Computed values

Task: estimate the r2SCAN result for tetragonal GaAl4P5 in I-4.
Answer: formation energy per atom -0.70 eV atom⁻¹

Q: What does PBEsol give for monoclinic Sn4AuAgLa4 in Cm?
A: The formation energy per atom is -0.78 eV atom⁻¹.

Q: What does PBEsol give for monoclinic GaPdCa in P21/c?
A: The formation energy per atom is -0.73 eV atom⁻¹.

Q: What does HSE06 give for orthorhombic Pb2U in Cmmm (remark: doubtful: it includes the strain energy of another functional's geometry)?
A: The formation energy per atom is -0.28 eV atom⁻¹.

Q: What does r2SCAN give for monoclinic PdMoSe4 in P21/c?
A: The formation energy per atom is -0.32 eV atom⁻¹.

Q: What does PBEsol give for monoclinic Al2InP2Sb in Cm?
A: The formation energy per atom is -0.30 eV atom⁻¹.

Q: What does MACE-MPA-0 (machine-learned potential) give for monoclinic NaSbS2 in C2/c?
A: The formation energy per atom is -0.70 eV atom⁻¹.

Task: estimate the r2SCAN result for tetragonal In2GaFe3 in P4/mmm (remark: doubtful: it relaxed to a cell whose proportions differ from the given one's by over 8%).
Answer: formation energy per atom 0.24 eV atom⁻¹

Task: estimate the RPA@r²SCAN result for monoclinic CrMgF5 in C2/c.
Answer: formation energy per atom -3.24 eV atom⁻¹

Task: estimate the r2SCAN result for ZnSc3AsTe4 in P1.
Answer: formation energy per atom -0.98 eV atom⁻¹

Task: estimate the PBEsol result for rhombohedral Al7PAs4Sb2 in R3m.
Answer: formation energy per atom -0.33 eV atom⁻¹

Task: estimate the PBEsol result for orthorhombic Al2NiCuCo4 in Cmmm.
Answer: formation energy per atom -0.19 eV atom⁻¹

Q: What does MACE-MPA-0 (machine-learned potential) give for monoclinic Ru6PtCoSi8 in Pm?
A: The formation energy per atom is -0.61 eV atom⁻¹.

Q: What does LAK give for Ta4TiPt3 in Cmmm (remark: doubtful: it includes the strain energy of another functional's geometry)?
A: The formation energy per atom is -0.53 eV atom⁻¹.

Q: What does PBEsol give for rhombohedral FeNaAs2O6 in R3 (remark: not the ground state)?
A: The formation energy per atom is -1.32 eV atom⁻¹.

Q: What does r2SCAN give for Cd5Hg2Te7 in R3m?
A: The formation energy per atom is -0.46 eV atom⁻¹.